Calculated properties

According to DFT (r2SCAN), KH2PO3Te [Cm] (-1.2% uniaxial strain along [010]) has a volume of 16.4 Å3/atom.

According to vdW-DF, TaTiSe4 [P-3m1] has a calculated energy gap of 0.00 eV.

At the PET-MAD-S 1.6 (machine-learned potential) level, NbPtS<sub>8</sub>TaZr [P2/m, monoclinic] (remark: doubtful: it includes the strain energy of another functional's geometry) shows a formation energy per atom of -1.10 eV per atom.

At the DFT (r2SCAN) level, delta-NTa [Fm-3m, cubic] shows a density of states within about 0.2 eV of the Fermi energy of 0.405 states/eV per atom and a mean Fermi speed of 9.830 10⁵ m/s.

At the MACE-MPA-0 (machine-learned potential) level, ScTaVZr [Pmm2, orthorhombic] shows a volume of 19.0 Å3/atom.

According to DFT-PBEsol, AsFe<sub>6</sub>Ge [R-3m, rhombohedral] has a volume of 11.1 Å3/atom.

At the DFT (r2SCAN) level, a two-dimensional structure of MoSe<sub>3</sub>TeW shows an electron band mass of 0.48 m0.

According to DFT-PBEsol, Al<sub>2</sub>CoNi [P4/mmm, tetragonal] (at 3 GPa) has a volume of 11.3 Å3/atom.

At the HSE06@PBE level, CaZnAsI [Pmm2] shows a calculated direct gap E<sub>g</sub>,dir of 2.334 eV.

At the DFT-PBEsol level, AlGaO<sub>3</sub> [Cm, monoclinic] (+2% biaxial strain in the (100) plane) shows a volume of 10.2 Å3/atom.

According to r²SCAN+rVV10, Al<sub>2</sub>CoCu [P4/mmm, tetragonal] has a volume of 12.0 Å3/atom.

At the MACE-MPA-0 (machine-learned potential) level, BaK2S2 [P-3m1] (remark: without LO-TO splitting) shows an ω<sub>max</sub>(Γ) of 191 cm-1.